Compound, Symmetry, Case, Method, Remark, Substitution energy E_sub [eV]
K2MnF6, Fm-3m, "Sr substituting for K, 1 in 8", r2SCAN meta-GGA, doubtful, -2.55